First-principles data

isolated neutral Al–Pt atom pair, lowest-energy state found, with respect to the isolated atoms by scalar-relativistic MP2 (remark: not checked against measurements; lacks spin-orbit coupling, which matters here) => interaction energy at a separation of 0.9 Å 185.8 eV, interaction energy at a separation of 1 Å 117.5 eV, interaction energy at a separation of 1.1 Å 72.70 eV, interaction energy at a separation of 1.2 Å 44.50 eV, interaction energy at a separation of 1.3 Å 26.58 eV, interaction energy at a separation of 1.4 Å 15.03 eV
clean W(110) surface, reaction [C2H5O]* + HfI4 → I* + [C2H5O]HfI3 at a full inhibitor layer of ethanol (bound by EtOH → C2H5O* + ½ H2; 6.7 per nm²), simulation cell cross-section 1.48 nm² by r2SCAN+rVV10 (remark: not checked against measurements; a lower path may exist; from a constrained structure, not a true saddle) => ETS relative to the separated reactants -0.09 eV, Ea from the adsorbed state 0.53 eV
amorphous Si3N4 with 4.3 NH2 and 4.3 NH per nm², reaction N-H* + GeH4 → N-GeH3* + H2, 1.16 nm² cell, gas at 10 Pa by transition-state theory on HSE06-D3(BJ)//r2SCAN+rVV10 (remark: not checked against measurements; its edge-sharing tetrahedra may be unusually reactive; one patch of a glass that a learned potential made; the slab has a lower form) => base-10 logarithm of the product desorption rate constant in s⁻¹ at 250 °C 12.7
gas-phase dissociative ionization e⁻ + BMe3(AsH3) → BMe2(AsH3)⁺ + CH3 + 2 e⁻ by r2SCAN-D4//ωB97X-D3(BJ) (remark: not checked against measurements) => thermodynamic threshold (T = 0 K) 9.11 eV
gas-phase dissociative ionization e⁻ + TeHEt → TeH⁺ + C2H5 + 2 e⁻ by ωB97M-V//ωB97X-D3(BJ) (remark: not checked against measurements) => thermodynamic threshold (T = 0 K) 11.16 eV
Al3Sc in Pm-3m, Ga on Al's site by RPBE on r2SCAN geometries (remark: not checked against measurements) => Ga impurity formation energy, referenced to bulk Ga and bulk Al -0.03 eV
the reaction Si3H8* → SiH3SiH2SiH2* + H* on Si-terminated NiSi2(111) by r2SCAN+rVV10//rev-vdW-DF2 (remark: the same calculation in rev-vdW-DF2 missed its lab check) => Ea from the adsorbed reactant 0.71 eV, transition-state level on the energy profile, with the gas-phase reactant as zero 0.20 eV
reaction Ta(N(CH3)2)5(g) + 3 AlH3(N(CH3)3)(g) → Al3Ta(s) + 3 N(CH3)3(g) + 5 CH3NCH2(g) + 7 H2(g) by r2SCAN+rVV10//rev-vdW-DF2 (remark: this method missed its lab check, putting depositions too far uphill) => electronic energy change of the reaction, ΔE 6.44 eV, ΔrG at 200 °C, pi = 1 bar for every gas -1.83 eV, ΔrG at 300 °C, pi = 1 bar for every gas -3.33 eV, ΔrG at 400 °C, pi = 1 bar for every gas -4.85 eV